Computed values

[r²SCAN on r²SCAN+rVV10 geometries] a free-standing (0001) film of 6 cation layers cut from wurtzite (P63mc) GaN, 2×2 cell, with 4 × (NH2⁻ added on the positive face and H⁺ added on the negative face) per 35 Å² cell (remark: not checked against measurements; unsure, as the film's gap is nearly or fully closed in r2SCAN+rVV10; sensitive to the arrangement of H): vacuum level difference between the polar faces (positive minus negative) = 3.69 eV
[RPBE//r²SCAN+rVV10] amorphous SiO2 containing 1.4 free OH per nm², ligand transfer O* + BF3 → O-BF2* + F*, which hands F to a top Si atom (originally bonded to 4 O), 1.45 nm² cell (remark: not checked against measurements; one patch of a glass that a learned potential made; the site is in a strained three-membered ring; the surface is metastable, as it has a lower form): initial-state adsorption energy E_ads (negative values indicate binding) = 0.19 eV, reaction energy from the separated reactants to the product = -1.06 eV
[r2SCAN] amorphous In-Ga-Zn oxide (In:Ga:Zn = 1:2:1), In atom (bonded to 5 O; 3.73 Å from the defect) at an O vacancy holding two H (charge +2; as one H on metal and a hydroxyl; the missing O was bonded to 2 In, 1 Ga and 1 Zn; nearest metals Zn at 2.0 Å, In at 2.2 Å, In at 2.3 Å, Ga at 2.5 Å and In at 3.4 Å) (remark: such values missed their lab check, which had only other elements; a learned potential made the glass): C_Q(¹¹⁵In) = 414 MHz, quadrupole asymmetry parameter η = 0.72
[LAK on r²SCAN geometries] amorphous In-Ga-Zn oxide (In:Ga:Zn = 1:3:6), H on metal at an O vacancy holding one H (charge -1; with two electrons trapped on metals) (remark: such values missed their lab check, which had only other elements; a learned potential made the glass; some sites may ionize in a larger cell; some sites aren't minima in HSE06; some sites include a lasting rearrangement of the glass; most sites are probably less stable than at charge +1): mean magnitude of the nuclear quadrupole coupling constant C_Q of ²H over the 6 sites bonded to 1 In and 1 Zn = 0.067 MHz, ²H quadrupole coupling constant magnitude C_Q averaged over the 11 sites where the ²H bonds to 2 Zn = 0.063 MHz
[rev-vdW-DF2//r²SCAN+rVV10] hydroxylated monoclinic ZrO2 (001) slab, 7.5 bridging OH per nm², 7.5 OH per nm² replaced by Cl, reaction OH(surface) + HCl(g) → Cl(surface) + H2O(g), 1.07 nm² cell (remark: not checked against measurements): mean reaction energy between zero coverage and this coverage = 0.08 eV, ΔEr averaged over the coverage interval starting at 5.6 nm⁻² and ending at this coverage = 0.16 eV
[HSE06] cubic diamond (C), iron on a lattice site, charge -1, spin 1/2, about C3v symmetry: integrated spin density summed over all C sites = 0.31 electrons, integrated spin density summed over all Fe sites = 0.69 electrons
[r²SCAN+rVV10] hydroxylated (001) surface of monoclinic HfO2 with 7.6 bridging OH groups per nm², N atom (in C8H26N4Zr; bonded to 2 C and Zr; one of 2 alike) of reacted Zr(NMe2)4 (turned into C8H26N4Zr (with H2 from the slab, on O)), coverage 0.95 per nm² (remark: other products may be lower): length of the shortest nitrogen–carbon bond = 1.44 Å, maximum N–C bond length = 1.45 Å, bond distance R(N–Zr) = 2.08 Å, Δz above the uppermost heavy atom of the adsorbate-free surface = 2.8 Å
[rev-vdW-DF2] CCCHC(O)CO on Rh(100): shortest adsorbate-to-substrate C–Rh bond distance = 1.95 Å, shortest adsorbate-to-substrate O–Rh bond distance = 2.04 Å, longest carbon-carbon bond length in the adsorbate = 1.51 Å, r(C–H) within the adsorbate = 1.10 Å, maximum C–O bond distance in the adsorbate = 1.30 Å
[LAK with a full core hole on r²SCAN geometries] low-density a-InGaZnO4 model with ρ = 5.53 g·cm⁻³, O atom (neighbours In at 2.06 Å (which has 5 O), In at 2.07 Å (5 O), In at 2.23 Å (6 O)), defect-free, quenched sample 7, 1 eV broadening, energy scale calibrated to ZnO's measured peak (remark: such values missed their lab check; a learned potential made the glass): E_onset (O K-edge, σ = 0.25 Mb) = 531.36 eV, center of mass of the O K-edge XAS spectrum between 528 and 548 eV = 538.08 eV, X-ray absorption peak energy Ep (O K edge, 1st of 2 peaks) = 533.1 eV, energy of the 2nd of 2 maxima in the oxygen K-edge X-ray absorption spectrum = 536.9 eV
[HSE06 on r²SCAN geometries] SiGe (F-43m) at 6.25% Mn occupancy of the Ge site (1.5×10²¹ Mn atoms per cm³), ordered alloy, periodic array of neutral dopants, at the undoped r2SCAN lattice, no spin-orbit coupling (remark: not checked against measurements; its carriers are neither clearly free nor bound; the valence band edge is ill-defined): calculated majority-spin in-gap impurity band centroid above the valence band edge = 0.32 eV, calculated minimum energy E_min of the impurity-derived majority-spin gap states (vs. VBM) = 0.00 eV, calculated upper edge of the majority-spin impurity band in the gap, measured from the valence band maximum = 0.93 eV, fractional occupation of the majority-spin impurity band in the band gap = 13 %, percentage manganese character of the dopant-induced in-gap band in the majority spin channel = 20 %, weight of the majority-spin in-gap impurity band on the neighbors of Mn = 29 %
[optB88-vdW//rev-vdW-DF2] elementary step ZrF2* → ZrF* + F* on the Si-terminated ZrSi2(021) surface, axes c < a < b (remark: the same calculation in rev-vdW-DF2 missed its lab check): forward activation barrier from the adsorbed reactant = 0.82 eV
[r2SCAN] amorphous InGaO_x (In/Ga = 2/1), O atom (bonded to 3 In and 1 Ga; 2.89 Å from the defect) at an O vacancy (charge 0; the missing O was bonded to 2 In and 1 Ga; nearest metals Ga at 1.6 Å, In at 1.9 Å, In at 2.6 Å, Ga at 3.1 Å and In at 3.6 Å) (remark: not checked against measurements; a learned potential made the glass; with the core hole its sign may differ): initial-state contribution to the O 1s binding energy shift from the average over O atoms in the defect-free film = 0.47 eV, initial-state contribution to the O 1s binding energy shift, referenced to the same atom with no defect present = 0.00 eV
[harmonic transition-state theory on RPBE//rev-vdW-DF2] reaction Ti(CH3CH(CH3)O)4* → Ti(CH3CH(CH3)O)3* + CH3CH(CH3)O* on Si-terminated C54-TiSi2(111) precovered with 2.8 CH3CH(CH3)O per nm², 1.82 nm² cell (remark: the surface itself rearranges; the search may have missed a lower arrangement of the layer; may be too fast, as any rise to the separated fragments isn't counted): log10(sr) at 300 °C, with sr the reactive sticking coefficient without blocking by the layer = -46.0
[transition-state theory on r²SCAN+rVV10] otherwise H-covered Ge(001)-2×1, reaction NH3(g) → NH2* + H* (dissociative adsorption; NH2 goes to the Ge atom and H to the Sn atom) at the two atoms of one dimer (bare Ge and bare Sn), 2.56 nm² cell (remark: this method missed its lab check on barriers): log₁₀ of the rate of crossing the barrier from the gas, per free site, in s⁻¹, at p = 1 Torr and T = 300 °C = -0.8, log₁₀ of the rate of crossing the barrier from the gas, per free site, in s⁻¹, at p = 1 Torr and T = 400 °C = -0.3, log₁₀ of the rate of crossing the barrier from the gas, per free site, in s⁻¹, at p = 1 Torr and T = 500 °C = 0.1, common logarithm of the rate constant in s⁻¹ for the adsorbed reactant to cross the barrier at 300 °C = 0.0, common logarithm of the rate constant in s⁻¹ for the adsorbed reactant to cross the barrier at 400 °C = 1.8, common logarithm of the rate constant in s⁻¹ for the adsorbed reactant to cross the barrier at 500 °C = 3.1
[PBEsol on rescaled r²SCAN geometries] Al3Zr (No. 139), free-standing [100] NW (diameter 0.81 nm), D023 structure, 12 atoms per repeat, as Al9Zr3 (remark: functionals differ widely on its moments; its moments gain little, and may vanish with more k-points): highest atom-resolved magnetic moment = 0.00 μB
[HSE06 on r²SCAN geometries] SiC (F-43m), P on C's site at the C core of the Lomer edge dislocation, Burgers vector 1/2⟨110⟩, line along ⟨110⟩, glide plane (001), core structure: 5/7 ring, one defect per 12.3 Å of line (remark: the same calculation in r2SCAN missed its lab check in Si; the crystal between the cell's cores is strongly sheared): binding energy to the dislocation (positive = attractive) at a Fermi level 0.34 eV above the VBM = 1.41 eV, binding energy to the dislocation (positive = attractive) at a Fermi level 2.18 eV above the VBM = 1.41 eV